DFT results

[r2SCAN] alpha-aluminum oxide, Mg_Al-Y_Al, lowest-energy structure taken separately for each charge (remark: not checked against measurements): defect relaxation volume in charge state -1 at EF = E_VBM = 18.1 Å3, Ω_rel for q = -1 with EF at the conduction-band minimum = 10.2 Å3, dΔE_f/dε for (001) in-plane biaxial strain (positive in tension), q = -1, εF = 0 at the VBM = -620 meV/%, dE_f/dε for uniaxial stress ∥ [100] (ε > 0 in tension, q = -1, EF = E_VBM, min. over orientations) = -234 meV/%, formation energy change per unit tensile strain under [100] uniaxial stress, highest value over orientations, q = -1, EF at the valence band maximum = -204 meV/%